Calculated properties

| crystal | method | remark | result |
|---|---|---|---|
| silyl-transfer reaction Ti(CH3)Cl3 + Si2Cl6 → Ti(SiCl3)Cl3 + SiCl3CH3 in the gas phase | PW6B95-D3(BJ) on a saddle from the learned potential OrbMol-v2 | not checked against measurements; DFT didn't confirm this saddle | saddle-point electronic energy on the singlet PES relative to the reactant asymptote 164.6 kJ mol⁻¹ |
| the gas-phase oxidative addition RhCl(CO) + Cl2 → RhCl3(CO) | PW6B95-D3(BJ) on a saddle from the learned potential OrbMol-v2 | not checked against measurements; DFT didn't confirm this saddle | relative electronic energy of the TS, triplet path, referenced to infinitely separated reactants 15.9 kJ mol⁻¹ |
| gas-phase silylation TaH3Cp2 + SiH4 → TaH2(SiH3)Cp2 + H2 | r²SCAN-D4 on a saddle from the learned potential OrbMol-v2 | not checked against measurements; DFT didn't confirm this saddle | saddle-point electronic energy on the singlet PES relative to the reactant asymptote 125.6 kJ mol⁻¹ |
| insertion CoCl2(g) + SiCl2(g) → Co(SiCl3)Cl(g) | PBE0-D3(BJ) on a saddle from the learned potential OrbMol-v2 | not checked against measurements; DFT didn't confirm this saddle | transition-state electronic energy relative to the separated reactants (quartet path) -107.7 kJ/mol |
| gas-phase oxidative addition TaHCp2 + SiH4 → TaH2(SiH3)Cp2 | PBE0-D3(BJ) on a saddle from the learned potential OrbMol-v2 | not checked against measurements; DFT didn't confirm this saddle; strong spin-orbit coupling is left out | electronic energy of the step 2 of 2 transition state on the triplet surface relative to separated reactants 73.2 kJ mol⁻¹ |